First-principles data

With LDA, we obtain for the (100) surface of TiGeO4 (C2/m) (4.7 Å thick film) an ionization potential of 6.40 eV.
With r²SCAN, we obtain for the (010) surface of CdHg4SSe4 (Imm2) (6.5 Å thick film) an ionization potential of 5.48 eV.
With HSE, we obtain for the (110) surface of K2LiGaAs2 (Cmce) (4.8 Å thick film) an ionization potential of 3.37 eV.
Calculations on the (001) surface of K2TlCl3 (Immm) (6.7 Å film) with rVV10+SOC yield an ionization potential of 4.96 eV.
With r²SCAN, we obtain for the (010) surface of Li2TaO3 (C2/m) (4.4 Å thick film) an ionization potential of 4.83 eV.
Calculations on the (100) surface of AlZrTaO6 (P42nm) (7.0 Å film) with GGA-PBEsol yield an ionization potential of 7.55 eV.
With WC, we obtain for the (11-20) surface of InAlAsSb (P3m1) (6.5 Å film) an ionization potential of 4.98 eV.
With LDA, we obtain for the (100) surface of Cd2HgS2Te (I-4m2) (4.3 Å thick film) an ionization potential of 5.53 eV.
Calculations on the (010) surface of CuCd2GaS4 (Cm) (9.7 Å thick film) with LDA yield an ionization potential of 5.21 eV.
With optB88-vdW, we obtain for the (001) surface of Cs2PdH2 (Pnnm) (8.1 Å thick film) an ionization potential of 3.12 eV.
Calculations on a sheet of In2GaTeSe2 (Cm) (2 layers) with r2SCAN+D3(BJ) (remark: doubtful) yield an ionization potential of 5.23 eV.
Calculations on the (010) surface of BiAlTe3 (P21/m) (12.4 Å film) with r²SCAN yield an ionization potential of 5.31 eV.
With GGA-PBEsol, we obtain for the (010) surface of Cs2CaClI3 (Immm) (12.1 Å thick film) an ionization potential of 5.62 eV.
With HISS, we obtain for the (110) surface of CsKAgSb (Ama2) (10.2 Å film) an ionization potential of 2.40 eV.
With LDA, we obtain for the (100) surface of K2CdGeO4 (I-4) (11.8 Å film) an ionization potential of 5.77 eV.
Calculations on the (010) surface of InAlPSb (Cc) (4.2 Å thick film) with TASK yield an ionization potential of 5.60 eV.
Calculations on the (001) surface of Sn2GeSi (P2_1/m) (14.0 Å layer with hydrogen surface passivation) with HSE12s yield an ionization potential of 4.78 eV.
With HSE, we obtain for the (11-20) surface of RbKZn2P2 (P-3m1) (6.1 Å thick film) an ionization potential of 4.22 eV.
With GGA-PBEsol, we obtain for an ultrathin sheet of HfZrS6 (remark: doubtful) an ionization potential of 5.94 eV.
With vdW-DF2, we obtain for the (110) surface of InGa2AlO6 (C2/c) (13.0 Å thick film) an ionization potential of 7.11 eV.
With r²SCAN, we obtain for the (010) surface of Sr2CeO4 (Pbam) (15.4 Å film) an ionization potential of 4.31 eV.
With LDA, we obtain for a thin (110)-oriented layer of magnesium fluoride (≈10 Å thick, F → H substitution at the outermost F sites) an ionization potential of 5.86 eV.
With HISS, we obtain for the (001) surface of beryllium diphosphide (C2/c) (7.5 Å thick film) an ionization potential of 4.93 eV.
With r²SCAN, we obtain for an ultrathin sheet of In2S2Se an ionization potential of 6.89 eV.
Calculations on the (001) surface of VAlF5 (Immm) (7.6 Å film) with r2SCAN+D3(BJ)-ATM yield an ionization potential of 6.87 eV.
With r2SCAN+SOC, we obtain for Br replacing I (2-fold site) in a sheet of scandium oxyiodide (25% Br doping) (remark: doubtful) an ionization potential of 6.00 eV.
With r²SCAN, we obtain for the (010) surface of Li2UTe3 (C2/m) (12.7 Å thick film) an ionization potential of 4.78 eV.
With HSE, we obtain for the (010) surface of TlGeI3 (Pnma) (6.5 Å thick film) an ionization potential of 6.39 eV.
Calculations on the (11-20) surface of In5NP2Sb2 (R3m) (6.3 Å thick film) with HSEsol (remark: doubtful: this k-mesh is coarse for a metal) yield an ionization potential of 5.31 eV.
Calculations on the (110) surface of Ge2STe (P2_1/m) (9.9 Å thick film) with HSEsol+SOC yield an ionization potential of 5.36 eV.
Calculations on an ultrathin sheet of Sn2PtS6 (C2/m) (1 ML) with rVV10 yield an ionization potential of 6.49 eV.
With HSE, we obtain for the (010) surface of InAlS2 (Ima2) (4.5 Å thick film) an ionization potential of 5.81 eV.